Formula & Symmetry & Functional & Net magnetic moment [μB/atom] \\
\hline
Th3CeCs4S8 & R-3m, rhombohedral & r²SCAN+rVV10 & 0.10 \\
Na2CuN4O12 & P21/c, monoclinic & r2SCAN meta-GGA & 0.05 \\
Ta2Te3Se & P-6m2, hexagonal & r²SCAN+rVV10 & 0.25 \\
Al4V2Sc & I4/mmm, tetragonal & r2SCAN meta-GGA & 0.00 \\